First-principles data

clean Al(111), ordered monolayer of the thiol C11H24S (R-SH → RS* + ½ H2, R = undecyl) | optB88-vdW on rev-vdW-DF2 geometries (remark: this kind of calculation missed its lab check) | packing density with the lowest energy per molecule (out of 3.63, 4.15 and 4.84) 3.63 molecules/nm²
amorphous In-Ga oxide (In:Ga = 1:5), Ga atom (bonded to 5 O; 3.63 Å from the defect) at interstitial H (charge +1; as a hydroxyl; nearest metals Ga at 2.4 Å, Ga at 2.6 Å, Ga at 2.7 Å, In at 2.8 Å and In at 2.9 Å) | HSE06 on r2SCAN geometries (remark: such values missed their lab check; a learned potential made the glass) | quadrupole coupling C_Q of ⁷¹Ga 9.1 MHz